DFT results

formula  symmetry  functional  result  observed
B2 AuZn  Pm-3m  DFT-PBEsol  fully quasi-harmonic average linear thermal expansivity at room temperature using the PBEsol functional 33.4 ×10⁻⁶ K⁻¹; fraction of the positive thermal expansion canceled by negative-Grüneisen modes at room temperature (PBEsol) 0.0 %  linear thermal expansion coefficient 19.9 10⁻⁶/K (298 K)
Pa5Sb3Sn  P63/mcm  DFT-PBEsol  fully quasi-harmonic average linear thermal expansivity at room temperature using the PBEsol functional 9.1 ×10⁻⁶ K⁻¹; fraction of the positive thermal expansion canceled by negative-Grüneisen modes at room temperature (PBEsol) 0.0 %; mismatch of mean αL(300–1000 K) with 8 × 10⁻⁶ K⁻¹ (DFT-PBEsol) 1.5 ×10⁻⁶ K⁻¹  -
filled skutterudite Os4P12Y  -  DFT-PBEsol  fully quasi-harmonic average linear thermal expansivity at room temperature using the PBEsol functional 7.5 ×10⁻⁶ K⁻¹; fraction of the positive thermal expansion canceled by negative-Grüneisen modes at room temperature (PBEsol) 0.0 %  -
ErTl  Pm-3m  DFT-PBEsol  fully quasi-harmonic average linear thermal expansivity at room temperature using the PBEsol functional 18.7 ×10⁻⁶ K⁻¹; fraction of the positive thermal expansion canceled by negative-Grüneisen modes at room temperature (PBEsol) 0.0 %  -